formula, symmetry, method, remark, bulk elastic modulus [GPa]
monoclinic KAuO2, C2/m, DFT (PBEsol), -, 52
monoclinic BeCdZnTe2Se, C2, PET-OMat-S+D3(BJ) (machine-learned potential), -, 53
Na2BaP2, I4/mmm, DFT (PBEsol), -, 38
cubic Hf3GeO8, P-43m, DFT (PBEsol), -, 248
tetragonal ordered MnCd0.5Zn0.5O2, I-42m, PET-OMat-S (machine-learned potential), not the ground state, 106
rhombohedral Zr3Se2S, R32, PET-OMAD-S (machine-learned potential), -, 127
monoclinic ordered Mg0.75Cd0.25S0.25Se0.25Te0.5, Cm, PET-MAD-S 1.6 (machine-learned potential), -, 44
LuInTa2O8, Cm, DFT (PBEsol), -, 166
trigonal Pb2CdS2Se, P-3m1, DFT (PBEsol), -, 65
tetragonal Nb5Ni, P4/mmm, HSEsol, -, 196
Cs2AgRhCl6, P-3m1, PET-OMAD-S (machine-learned potential), -, 9
hexagonal Nb3W3Ge2Si, P-62m, HSE06 hybrid DFT, -, 244
hexagonal Mg4IrCuSn2, P-6m2, PET-OMAD-S (machine-learned potential), -, 76
tetragonal ordered ZnSe0.5Te0.5, P4/mmm, vdW-DF2, -, 51
hexagonal Y3CuZrS7, P6_3mc, DFT (PBEsol), -, 67
K6B2SbAsP2, P1, DFT (PBEsol), -, 18